| compound | space group | case | functional | remark | result |
|---|---|---|---|---|---|
| PdCo3Ge4 | C2/m, monoclinic | - | DFT-PBEsol | - | N(E) within ~0.2 eV of EF 0.630 states/eV per atom; shear modulus (VRH average) 70.65 GPa; E_Hill 185.5 GPa; ν (Hill average) 0.313; longitudinal acoustic velocity (polycrystalline average) 5.435 km/s; polycrystalline transverse sound velocity 2.835 km/s |
| PdAuSn | F-43m | on the lattice of AgAuSn | DFT-PBEsol | - | N(E) within ~0.2 eV of EF 0.507 states/eV per atom; mean magnitude of the group velocity on the Fermi surface 8.631 10⁵ m/s |
| WTa2B6 | R-3m, rhombohedral | -2% strain applied along the [11-20] axis | MS-PBEl | - | N(E) within ~0.2 eV of EF 0.340 states/eV per atom; E_strain 6.034 meV atom⁻¹; stress along the uniaxial loading direction (positive for tension) -10.68 GPa |
| AgCu4Ir | P3m1, trigonal | +1% strain applied along the [11-20] axis | DFT-r2SCAN | doubtful: the average over energy may be far from the value at the Fermi level itself, and can even change the other way | N(E) within ~0.2 eV of EF 0.510 states/eV per atom |
| BiIn | P4/mmm, tetragonal | pressurized to 4 GPa | DFT-r2SCAN | - | N(E) within ~0.2 eV of EF 0.530 states/eV per atom |
| AlCu3Ag4 | I4/mmm, tetragonal | +2.4% strain applied along the [001] axis | DFT (LDA) | - | N(E) within ~0.2 eV of EF 0.282 states/eV per atom |
| Ca2PdAu3In2 | P3m1 | -1% biaxial strain in the (0001) plane | DFT-PBEsol | - | N(E) within ~0.2 eV of EF 0.475 states/eV per atom; E_strain 2.101 meV atom⁻¹; avg. in-plane stress (+ = tension) -1.731 GPa |
| GaIn2SbN4 | Amm2, orthorhombic | lattice fixed to that of In2GaAlN4 | DFT-HSE06 | - | N(E) within ~0.2 eV of EF 0.170 states/eV per atom |
| ZrHfCa2Sb4 | P2/m, monoclinic | - | DFT-PBEsol | - | N(E) within ~0.2 eV of EF 0.219 states/eV per atom |
| PtNbHfS6 | P3m1, trigonal | -4.5% (0001) biaxial strain, out-of-plane dimension fixed | TASK | - | N(E) within ~0.2 eV of EF 0.222 states/eV per atom |
| CoCa8 | Fm-3m, cubic | -1.5% strain applied along the [110] axis | DFT-PBEsol | doubtful | N(E) within ~0.2 eV of EF 0.781 states/eV per atom |
| Rh5VNb4 | P4/mmm, tetragonal | (001) plane strained biaxially by -0.75% | DFT-r2SCAN | - | N(E) within ~0.2 eV of EF 0.858 states/eV per atom; avg. in-plane stress (+ = tension) -2.855 GPa |